Computed values

PBEsol run on hexagonal MoO₃ [#173], +1.2% isotropic strain within the (10-10) plane finished: elastic strain energy = 1.952 meV atom⁻¹, mean biaxial stress (tension positive) = 2.108 GPa